Simulation summary

We ran optB88-vdW//r²SCAN+rVV10 on the reaction O-H* + MoO2Cl2 → O-MoO2Cl* + HCl at a full inhibitor layer of (3-aminopropyl)triethoxysilane (bound by APTES + H* → SiC7H18NO2* + C2H6O; 1.4 per nm²), less one molecule per cell, on amorphous SiO2 with 4.1 OH per nm² (1.45 nm² cell) (remark: not checked against measurements; one patch of a glass that a learned potential made; the slab has a lower form) and found that its transition-state level, with the zero of energy at the separated reactants is 0.04 eV, its ETS − EIS, with the adsorbed state as initial state (IS) is 1.26 eV, its ΔEr for forming the adsorbed products from the non-interacting reactants is -0.60 eV and its E(separated products) − E(separated reactants) is -0.22 eV.
When the reaction O-H* + Mo(NtBu)2(NMe2)2 → O-Mo(NtBu)2(NMe2)* + HNMe2 (Mo(NtBu)2(NMe2)2 = bis(tert-butylimido)bis(dimethylamido)molybdenum) at a full inhibitor layer of ethanol (bound by EtOH + OH* → C2H5O* + H2O; 5.4 per nm²) on amorphous Al2O3 with 7.2 OH per nm² (1.11 nm² cell) is calculated with r²SCAN+rVV10 (remark: not checked against measurements; a surface atom is drawn up, over an unknown barrier; an unconfirmed saddle; one patch of a glass that a learned potential made; the slab has a lower form), the transition-state level, with the zero of energy at the separated reactants is 1.88 eV and the transition-state destabilization by the inhibitor (positive if raised), inhibited minus uninhibited surface at their respective best sites is 3.07 eV.